DFT results

At the r2SCAN+rVV10 level, CuAlSn2O6 (space group C2/m) shows a formation energy per atom of -2.03 eV atom⁻¹.